- Mo(110), with half a layer of O in threefold hollows (2×1), surface Mo atom (bonded to O and 10 Mo, and to C of the adsorbate; 1.1 Å below the adsorbate-free surface's top heavy atom) beside reacted Hf(MeCp)2Me(OMe) (split into C13H17HfO (on Mo and O) and CH3 (on Mo)), coverage 0.55 per nm²: r2SCAN on r2SCAN+rVV10 geometries (remark: other products may be lower) ground-state QTAIM charge of Mo 0.59 e, QTAIM charge of Mo in the presence of the core hole, including the hole's charge 0.13 e